Computed values

We ran r2SCAN+rVV10 on the band of the Si-O stretch of OH bonded to Si (mixed with the motion of the slab's own bonds; the 3rd highest in wavenumber of 3 such; one mode per cell) at the reacting site after the step O-H* + HfCl4 → O-HfCl3* + HCl on α-quartz SiO2(10-10) with 7.6 vicinal silanols per nm² (1.3 nm² cell) (remark: such values missed their lab check in r2SCAN+rVV10; the product may have lower forms) and found that its harmonic frequency is 873 1/cm and its harmonic freq. (deuterated, H → D) is 884 1/cm.